tetradymite-type Sb2SeTe2 [#166] (under biaxial strain of +2.25% in the (0001) plane) was studied in PBE+D3(BJ), where its frequency of the lowest Γ-point optical mode (negative values denote imaginary frequencies) equals 48.78 cm⁻¹.